Simulation summary

Within r2SCAN on HSE06 geometries, Ru substituting for Ga in gallium nitride (charge 0, spin 1/2, about Cs symmetry, nucleus: Ga with 4 N at 1.94 to 1.96 Å, 3.11 Å from the atom with the most spin, mean of 2 alike) (remark: the isotropic part lacks core polarization; in a test radical the isotropic part was over 25% off the all-electron value) is found to have an isotropic hyperfine parameter a(⁶⁹Ga) of -16.1 MHz and a b(⁶⁹Ga) (axial hf term, A∥ = a + 2b) of 1.39 MHz.